First-principles data

[DFT-r2SCAN] MoHfN2(112) surface (Pnma): surface energy per unit area = 2.08 J m⁻²
[DFT-r2SCAN] sulvanite-type VCu3Te4(100) surface (remark: may be polar): surface energy per unit area = 0.51 J m⁻²
[r2SCAN+rVV10] pyrite-type RhTe2(201) surface: surface energy per unit area = 0.79 J m⁻²
[DFT-r2SCAN] Zn23Mg12CaO36(010) surface (Cm): surface energy per unit area = 1.22 J m⁻²